DFT results

elemental silicon, Sb substitutional neighboring an Au substitutional, μ_tot(q = 0) = 2 μB, μ_tot(q = -1) = 1 μB by r²SCAN + one-dimensional multiphonon theory with HSE06 coupling (remark: the spin is unsure; the carrier changes its orbital on the way; from an extrapolated curve; other routes probably dominate; such values missed their lab check badly, and real capture can be far faster) => direct multiphonon hole capture cross-section at 300 K, charge state -1 1.8e-19 cm²
4H-SiC (P63mc), interstitial Ir, net spin 1 μB at charge 0 and 0 μB at charge -1 by HSE06 + one-dimensional multiphonon theory (remark: such values missed their lab check badly, and real capture can be far faster) => direct NMP electron capture cross section, 300 K, charge state 0 2.4e-17 cm², direct NMP electron capture cross section, 150 K, charge state 0 1.7e-17 cm², direct NMP electron capture cross section, 450 K, charge state 0 3.7e-17 cm², Cn (300 K, direct multiphonon capture, defect charge q = 0 before capture) 4.7e-10 cm³/s, Ea of the electron capture cross section around 300 K, defect initially in charge state 0 0.02 eV
indium gallium zinc oxide (P2/m), oxygen–gallium divacancy, cation-ordered structure, O site coordinated by 2 Ga + 2 Zn (mean distance 1.99 Å), total magnetic moment 1 μB for q = 0 and 0 μB for q = -1 by HSE06 + one-dimensional multiphonon theory (remark: the carrier changes its orbital on the way; from an extrapolated curve; near or past the s-wave limit, so it only shows fast capture; depends on where the coupling is taken; such values missed their lab check badly, and real capture can be far faster) => direct multiphonon hole capture cross-section at 300 K, charge state -1 1.3e-13 cm², direct multiphonon hole capture cross-section at 150 K, charge state -1 2.2e-13 cm², direct multiphonon hole capture cross-section at 450 K, charge state -1 9.2e-14 cm², direct multiphonon hole capture coefficient at 300 K for the defect in charge state -1 1e-06 cm³/s, Ea of the hole-capture cross-section σp(T) around 300 K (initial charge state q = -1) -0.02 eV
wurtzite GaN (P63mc), Co on Ga's site, net spin 5 μB at charge +1 and 4 μB at charge 0 by HSE06 + one-dimensional multiphonon theory (remark: such values missed their lab check badly, and real capture can be far faster) => direct multiphonon hole capture cross-section at 300 K, charge state 0 5.6e-18 cm², direct multiphonon hole capture cross-section at 150 K, charge state 0 6.4e-18 cm², direct multiphonon hole capture cross-section at 450 K, charge state 0 5.7e-18 cm², direct multiphonon hole capture coefficient at 300 K for the defect in charge state 0 5.6e-11 cm³/s, Ea of the hole-capture cross-section σp(T) around 300 K (initial charge state q = 0) 0.00 eV
monoclinic hafnium(IV) oxide, C substituting for O, O site, CN = 3 (Hf), d_avg = 2.08 Å, M = 0 μB (q = +2), 1 μB (q = +1), metastable at q = +2 by DD-r²SCAN + one-dimensional multiphonon theory with HSE06 coupling (remark: one charge is never the lowest (negative U); the spin is unsure; a lower electronic state was found; from an extrapolated curve; other routes probably dominate; such values missed their lab check badly, and real capture can be far faster) => direct NMP electron capture cross section, 300 K, charge state +2 6.5e-24 cm²
β-trisilicon tetranitride, H interstitial, spin-polarized, total moment 1 μB at charge state 0 and 0 μB at charge state -1, not the lowest-energy structure but a metastable one at charge state -1 by HISS + one-dimensional multiphonon theory with HSE06 coupling (remark: one charge is never the lowest (negative U); one vibration describes it poorly; other routes probably dominate; near or past the s-wave limit, so it only shows fast capture; depends on where the coupling is taken; such values missed their lab check badly, and real capture can be far faster) => direct multiphonon hole capture cross-section at 300 K, charge state -1 9e-16 cm²
alpha-quartz silicon(IV) oxide, N substituting for O, μ_tot(q = 0) = 1 μB, μ_tot(q = -1) = 0 μB by r²SCAN + one-dimensional multiphonon theory with HSE06 coupling (remark: from an extrapolated curve; other routes probably dominate; such values missed their lab check badly, and real capture can be far faster) => direct multiphonon hole capture cross-section at 300 K, charge state -1 1.5e-18 cm²
alpha-Al2O3 (R-3c), vacancy of O, net spin 0 μB at charge 0 and 1 μB at charge -1 by DD-r²SCAN + one-dimensional multiphonon theory with HSE06 coupling (remark: one charge is never the lowest (negative U); from an extrapolated curve; such values missed their lab check badly, and real capture can be far faster) => direct NMP electron capture cross section, 300 K, charge state 0 4.8e-17 cm²